ωB97M-V//ωB97X-D3(BJ) gives the gas-phase dissociative electron attachment e⁻ + iPr → CMe2⁻ + H (parent molecule: isopropyl radical) (remark: not checked against measurements) a thermodynamic threshold energy at 0 K of 4.11 eV.

r2SCAN on HSE06 geometries predicts that a Zn-on-Si substitution (ZnSi) in 4H-SiC (P6_3mc) (4H polytype, charge +1, spin 3/2, on the hexagonal site of Si, about C3v symmetry, nucleus: C with 4 Si at 1.88 to 1.89 Å, 2.95 Å from the atom with the most spin, mean of 6 alike) has a spin density integrated over the atom's Voronoi cell of 0.064 electrons.

r2SCAN-D4//ωB97X-D3(BJ) predicts that the reaction C2HCl3(g) → CCl2CCl(g) + H(g) (parent molecule: trichloroethylene) (remark: not checked against measurements) has a bond dissociation energy at 0 K of 4.46 eV.

r2SCAN gives O diffusion in the fcc Al matrix, away from grain boundaries (remark: this method missed its lab check) a relative energy of substitutional O, referenced to the most stable O state there of 0.62 eV and an energy penalty for interstitial occupancy by O relative to its most stable state there of 0.00 eV.

optB88-vdW//rev-vdW-DF2 predicts that the reaction Mo(OH)* → MoO* + H* on Si-terminated Mo3Si(110) (remark: this method puts whole depositions too far uphill) has an energy of reaction with all species adsorbed separately of -0.01 eV.

r2SCAN ΔSCF on r2SCAN+rVV10 geometries predicts that an O atom (in Cl3H2HfO3Sn; bonded to Sn and Hf; accepting an H bond from O) of the adsorbed product of the step Sn-O-H* + HfCl4 → Sn-O-HfCl3* + HCl (earlier: SnCl4 binds at O-H and loses Cl as HCl, then H2O replaces the grafted group's Cl with OH, releasing HCl (three times)) on α-cristobalite SiO2(101) with 4.9 single silanols per nm² (coverage 0.61 per nm²) (remark: not checked against measurements; the product may have lower forms) has an E_B(O 1s) − E_B(O 1s of O bonded to 2 H in gas-phase H2O) of -3.17 eV, an O 1s initial-state shift vs. O bound to 2 H in H2O(g) of 0.52 eV and an O 1s final-state shift (screening part only) vs. O bonded to 2 H in H2O(g) of -3.69 eV.

HSE06 + one-dimensional multiphonon theory gives P on O's site in monoclinic HfO2 (P21/c) (on the O site with 3 Hf neighbours at a mean 2.08 Å, net spin 0 μB at charge +3 and 1 μB at charge +2, in a metastable form at charge +3) (remark: it has rearranged away from the named sites; one charge is never the lowest (negative U); one vibration describes it poorly; the host also self-traps holes; the repulsion is overstated; such values missed their lab check badly, and real capture can be far faster) a hole trapping cross-section at 300 K, direct multiphonon mechanism, trap charge +2 before capture of 5.9e-24 cm², a hole trapping cross-section at 450 K, direct multiphonon mechanism, trap charge +2 before capture of 8.1e-23 cm², a nonradiative hole capture coefficient at 300 K, direct multiphonon emission, for a centre initially in charge state +2 of 3.9e-17 cm³/s and an E_a of the hole-capture cross-section σ_p(T) around 300 K (initial charge state q = +2) of 0.16 eV.

HSE06 predicts that interstitial N in wurtzite GaN (P63mc) (charge +1, spin 1, about Cs symmetry, nucleus: N with 4 Ga at 1.90 to 1.96 Å, 2.85 Å from the atom with the most spin, mean of 2 alike) (remark: the sign means little, as η is near 1) has a quadrupolar coupling constant C_Q for nitrogen-14 of -0.54 MHz and an EFG asymmetry (V_xx − V_yy)/V_zz of 0.99.

HSE06 gives the Be-vacancy pair (BeAl–VAl) in AlN (net spin 0 μB at charge 0 and 1 μB at charge -1) (remark: the spin is unsure; may be a broken-symmetry spin state) a (-1/0) defect level above the top of the valence band of 1.53 eV and a (-1/0) defect level below the bottom of the conduction band of 4.06 eV.

transition-state theory with Eckart tunneling on PW6B95-D3(BJ)//ωB97X-D3(BJ) gives the gas-phase abstraction SiH2Cl2 + CH3 → SiHCl2 + CH4 a log10(k_∞/cm³ molecule⁻¹ s⁻¹) at 100 °C of -14.4, a log10(k_∞/cm³ molecule⁻¹ s⁻¹) at 200 °C of -14.0, a log10(k_∞/cm³ molecule⁻¹ s⁻¹) at 300 °C of -13.7 and a log10(k_∞/cm³ molecule⁻¹ s⁻¹) at 400 °C of -13.4.

ωB97M-V//ωB97X-D3(BJ) gives WH2Cl4⁺(g) dissociating from its rearranged geometry to WHCl4(g) and H⁺(g) (remark: not checked against measurements) a dissociation energy D_0 of 7.73 eV.

r2SCAN+rVV10//rev-vdW-DF2 gives the reaction Ru(EtCp)(dmpd)* → Ru(EtCp)* + dmpd* on Ru(0001) precovered with 5.0 H per nm² (1.59 nm² cell, dmpd: 2,4-dimethylpentadienyl) (remark: the same calculation in rev-vdW-DF2 missed its lab check on clean surfaces' barriers; the search may have missed a lower arrangement of the layer; any barrier to entering the layer is left out; DFT didn't follow the whole path) an E_TS relative to the gas-phase reactant of -1.16 eV.